Computed values

Within DFT-r2SCAN, LaGeN2F (Cmcm) (uniaxial [100] strain of -2.4%) is found to have an energy relative to the unstrained cell of 3.511 meV/atom and a uniaxial stress, positive in tension of -2.968 GPa.

V (Im-3m) (+0.75% uniaxial strain along [111]) was studied in DFT-PBEsol, where its phonon-limited resistivity at 300 K equals 24.5 μΩ cm. Experiment gives unstrained V (bcc, Im-3m) a resistivity of 20 μΩ cm (298 K).